First-principles data

r²SCAN+rVV10 run on Mg3Rh2Cu2CdSb4 [Pm] finished: density = 7.10 g/cm³, energy above competing phases = 140 meV/atom, cohesive energy = 3.41 eV/atom, states at Fermi level = 0.44 per eV per atom
r²SCAN+U+rVV10 run on Ca7AgW8O32 [No. 81] finished: density = 6.45 g/cm³, energy above competing phases = 22 meV/atom
r²SCAN+rVV10 run on Li2Hg3Cd6GeTe4Se8 [No. 81] finished: density = 5.96 g/cm³, cohesive energy = 2.60 eV/atom
r2SCAN meta-GGA run on Y2Cu15 [No. 166] finished: density = 8.14 g/cm³, energy above competing phases = 24 meV/atom, cohesive energy = 4.03 eV/atom, states at Fermi level = 0.40 per eV per atom
r²SCAN+rVV10 run on Ca2MgTe3 [No. 12] finished: density = 4.50 g/cm³, energy above competing phases = 32 meV/atom, cohesive energy = 3.89 eV/atom
r2SCAN meta-GGA run on Ta16CuS4 [P-42m] finished: density = 14.02 g/cm³, cohesive energy = 7.10 eV/atom, states at Fermi level = 0.662 per eV per atom
r2SCAN meta-GGA run on PbCd2HfO6 [P21/c] finished: density = 9.12 g/cm³, cohesive energy = 4.76 eV/atom
r²SCAN+rVV10 run on lead pyrotantalate [No. 65] finished: density = 10.49 g/cm³, cohesive energy = 6.26 eV/atom